First-principles data

crystal & symmetry & method & remark & result \\
\hline
Fe12SiB5 & Immm & r²SCAN & - & N_3d(E$_F$) of Fe in states/(eV·Fe atom) 0.72; N_3p(E$_F$) of Si in states/(eV·Si atom) 0.24; N_2p(E$_F$) of B in states/(eV·B atom) 0.18 \\
Ni2CuGe4 & R-3m & r²SCAN & metallic, and in good metals electrons carry most of the heat & ratio of bulk to shear moduli (K/G) 2.54; longitudinal elastic wave velocity (v$_l$) 4.93 km/s; speed of sound (transverse waves) 2.50 km/s; v$_m$ 2.81 km/s; Debye temperature T$_D$ 341 K; κ$_{ph}$,min 0.92 W/m·K \\